β-ZrF4(100) decorated with a single ZrF4 unit, reaction Zr(NMe2)3* + F* + HNMe2(g) → Zr(NMe2)4* + HF(g) at the added Zr atom (originally bonded to 6 F), periodic surface cell, 1.54 nm² in area / HSE06-D3(BJ)//r2SCAN+rVV10 (remark: not checked against measurements; a state may be metastable) / ΔE_uptake of the ligand 1.63 eV
(01-12) surface of α-AlF3 at its hexacoordinate site, reaction Al(py)* + pyridine(g) → Al(py)2* (py = pyridine) at a top Al atom (originally bonded to 6 F), periodic surface cell, 1.92 nm² in area / r2SCAN+rVV10 (remark: not checked against measurements; a state may be metastable) / ΔE_uptake of the ligand -0.32 eV